DFT-HSE06 predicts that ordered Si0.5Ge0.125Sn0.375 in P2 (uniaxial strain ∥ [001]: +2.4%) (remark: doubtful) has a calculated band gap of 0.21 eV.
DFT (LDA) predicts that Ag2Au in I4/mmm (+3% biaxial strain in (001), no Poisson relaxation) has a density of states within about 0.2 eV of the Fermi level of 0.289 states/eV per atom and a mean Fermi velocity of 11.48 10⁵ m/s.
PET-MAD-S 1.6 (machine-learned potential) gives CsLi2VO4 in I-42m a lowest optical phonon at the zone centre (negative if imaginary) of -76.94 cm⁻¹.
WC predicts that Pb6S5Se in P-3m1 (remark: doubtful: it includes the strain energy of another functional's geometry) has a formation energy of -0.54 eV/atom.